HSE06 on r2SCAN+rVV10 geometries predicts that lanthanum-doped ZrO2, monoclinic P21/c polymorph, 12.5% cation-site substitution, 3.12% of O sites vacant as compensation (clamped to the polar phase's (111) plane at +2% biaxial strain, in its own lowest orientation, one quasi-random Zr28La4O62 cell) (remark: not checked against measurements) has a computed bandgap (counting any defect levels) of 5.1 eV.
HSE06 on r2SCAN+rVV10 geometries gives polar orthorhombic (Pca21) ZrO2 with Gd on 6.25% of the cation sites and compensating vacancies on 1.56% of the O sites ((111) film at -1% biaxial strain, one quasi-random Zr30Gd2O63 cell, lowest unconstrained path found for polarization reversal in 32 formula units) (remark: 4f levels left out) a computed bandgap (at the transition state) of 5.4 eV.
LDA gives a (001) superlattice of rutile TiO2 and GeO2 (2 and 2 cation planes in turn, stress-free, space group P-421m) (remark: not checked against measurements) a computed bandgap of 1.4 eV.
LDA predicts that wurtzite GaN alloyed with Zn and Ge at 16.7% and 16.7% of the cation sites, respectively (stress-free, one quasi-random Ga32Zn8Ge8N48 cell) (remark: the same calculation in HSE06 missed its lab check) has a computed bandgap (counting any defect levels) of 1.0 eV.
HSE predicts that O-deficient Sn-doped monoclinic Hf0.5Zr0.5O2 (P21/c), 6.25% of cations replaced by Sn and 3.12% of O sites vacant without charge compensation (stress-free, one quasi-random Hf15Zr15Sn2O62 cell) (remark: not checked against measurements) has a computed bandgap (counting any defect levels) of 3.9 eV.
HSE06 on r2SCAN+rVV10 geometries gives an NbOI2-type monolayer of NbOBr2 (at +1% biaxial strain, relaxed from a polar start) (remark: not checked against measurements) a computed bandgap of 1.9 eV.
HSE06 on r2SCAN+rVV10 geometries predicts that polar o-Hf0.5Zr0.5O2 with 6.25% of the cations replaced by Ga and 1.56% of the O sites left vacant as compensation (clamped to the polar phase's (111) plane at 0% biaxial strain, in its own lowest orientation, one quasi-random Hf15Zr15Ga2O63 cell) (remark: not checked against measurements) has a computed bandgap (counting any defect levels) of 5.1 eV.
r2SCAN+rVV10 predicts that Sc/Nb co-doped tetragonal HfO2 (P42/nmc) with 6.25% Sc and 6.25% Nb on the cation sites (stress-free, one quasi-random Hf28Sc2Nb2O64 cell) (remark: not checked against measurements) has a computed bandgap (counting any defect levels) of 3.8 eV.
HSE06 on r2SCAN+rVV10 geometries predicts that BaTiO3 perovskite with 1 Ba on Ti sites and 1 oxygen vacancy per 8 f.u. (lowest arrangement found, stress-free, space group Cm) (remark: not checked against measurements) has a computed bandgap of 3.9 eV.
r2SCAN+rVV10 predicts that wurtzite GaN alloyed with Ca and Si at 8.33% and 8.33% of the cation sites, respectively (stress-free, one quasi-random Ga40Ca4Si4N48 cell) (remark: the same calculation in HSE06 missed its lab check) has a computed bandgap (counting any defect levels) of 2.0 eV.
HSE06 on r2SCAN+rVV10 geometries gives t-phase ZrO2 (P42/nmc) with 6.25% Ga (cation-site basis) and 1.56% compensating O vacancies (O-site basis) (stress-free, one quasi-random Zr30Ga2O63 cell) (remark: not checked against measurements) a computed bandgap (counting any defect levels) of 5.5 eV.
HSE06 on r2SCAN+rVV10 geometries gives polar o-ZrO2 with 6.25% of the cations replaced by Y, placed by filling adjacent cation planes normal to its b axis in turn, and 1.56% of the O sites vacant for compensation (stress-free, Zr30Y2O63 cell) (remark: not checked against measurements) a computed bandgap (counting any defect levels) of 4.9 eV.
r²SCAN predicts that t-phase HfO2 (P42/nmc) with 12.5% Sc (cation-site basis) and 3.12% compensating O vacancies (O-site basis) (clamped to the polar phase's (111) plane at 0% biaxial strain, in its own lowest orientation, one quasi-random Hf28Sc4O62 cell) (remark: not checked against measurements; the tetragonal cell is distorted, and is tetragonal only on average) has a computed bandgap (counting any defect levels) of 4.8 eV.
HSE06 on r2SCAN+rVV10 geometries gives a rhombohedral-stacked WS2 bilayer in the AbA BcB configuration (at -1% biaxial strain, sites lettered from the bottom, anions in capitals) (remark: not checked against measurements) a computed bandgap of 2.1 eV.
HSE06 on r2SCAN+rVV10 geometries gives Gd-substituted wurtzite GaN (8.33% cation-site substitution) ((0001) film at +1% biaxial strain, one quasi-random Ga44Gd4N48 cell, lowest unconstrained path found for polarization reversal in 48 formula units) (remark: 4f levels left out) a computed bandgap (at the transition state) of 2.8 eV.
HSE gives polar orthorhombic (Pca21) Hf0.5Zr0.5O2 with Sn on 12.5% of the cation sites (stress-free, one quasi-random Hf14Zr14Sn4O64 cell) (remark: not checked against measurements) a computed bandgap (counting any defect levels) of 5.5 eV.